According to HISS, a Si dangling bond (backed by two Si and one O) with Sb in place of the Si near the interface of HfO2/SiO2 on Si(001) (0.6 Å into the Si from interface 1, the upper (001) face of Si against SiO2) (remark: one site in one model; not checked against measurements) has a passivation reaction energy (negative if exothermic) exchanging atoms with rhombohedral Sb and Si (Fermi level at mid-gap of Si) of 0.23 eV.